Computed values

1. CaY2Te4 (space group R-3m): r2SCAN+rVV10 volume 34 Å^3/atom
2. Nb3PdPt6Au2 (space group Cm): DFT-r2SCAN E_form -0.6 eV per atom
3. HfWC2 (space group R3m): DFT-r2SCAN net magnetic moment μ 0.0 μB/atom
4. Cs2NiC2 (space group P-3m1), (10-10) surface plane: DFT-r2SCAN molecular H2 adsorption energy (DFT, r2SCAN) -0.10 eV